Simulation summary

We ran PET-OMat-S (machine-learned potential) on the (100) surface of SrPdZnSi2 (space group I-4m2) (8.5 Å film) and found that its surface energy per unit area is 0.90 J/m2. We ran LDA on the neutral point defect V_Ga (12-fold site) in tetragonal CoGa5Y (space group P4/mmm) (relative to the pure elements, supercell of 28 atoms) (remark: doubtful: it includes the strain energy of another functional's geometry) and found that its defect formation enthalpy ΔHf is 1.49 eV. When a 2D slab of Cd2Cl8MgZn is calculated with GGA-PBE, the ionization energy is 7.96 eV. We ran PBE+D3(BJ) on tetragonal Bi2Pd (with -1.2% equibiaxial strain applied parallel to (001)) and found that its near-Fermi-level density of states (DOS, window half-width ≈ 0.4 eV) is 0.390 states/eV per atom. We ran LAK on tetragonal Hg2SeTe2Zn (space group I-4m2) and found that its calculated HOMO-LUMO gap is 0.033 eV. We ran r2SCAN+D3(BJ) on the monoclinic Ag2CO3 (001) surface (4.9 Å slab) and found that its surface energy per unit area is 0.68 J/m2. When the monoclinic Al4GeO8 (001) surface (space group C2/m) (22.9 Å slab) is calculated with GGA-PBE, the calculated direct band gap is 1.950 eV. We ran LDA on the rhombohedral GaInMgO4 (11-20) surface (space group R3m) (8.3 Å slab) and found that its avg. NN distance rNN is 1.937 Å, its extent of the slab's atomic coordinates along the surface normal is 6.853 Å and its shortest interatomic contact is 1.836 Å. When the orthorhombic ordered Mg0.8Zn0.2O (010) surface (space group Immm) (8.4 Å slab) is calculated with MACE-MPA-0 (machine-learned potential), the surface energy per unit area is 0.73 J/m2. We ran GGA-PBE on ZrNb3C4 (space group R-3m) and found that its near-Fermi-level density of states (DOS, window half-width ≈ 0.2 eV) is 0.326 states/eV per atom. When orthorhombic AsGa2InP2 (space group Imm2) is calculated with BLYP, the me* is 0.04 mₑ. When a neutral Ti vacancy (site 2 of 2) in Ti6ZnSn (space group P-6m2) (24-atom cell, from the pure elements) is calculated with GGA-PBEsol, the defect formation enthalpy ΔHf is 2.08 eV. When the trigonal CdPb2S2Se (10-10) surface (space group P-3m1) (14.2 Å slab) is calculated with GGA-PBEsol, the CBM depth below vacuum is 4.09 eV. When the hexagonal AgAl (11-20) surface (space group P-6m2) (8.8 Å slab) is calculated with WC (remark: doubtful: it includes the strain energy of another functional's geometry), the surface energy per unit area is 1.18 J/m2. We ran GGA-PBEsol on the orthorhombic NiRu2Si6 (100) surface (space group Immm) (7.7 Å slab) and found that its vacuum work function is 4.93 eV. When the (001) surface of Nb5Te4 (space group I4/m) (3.6 Å film) is calculated with LDA, the vacuum work function is 4.06 eV.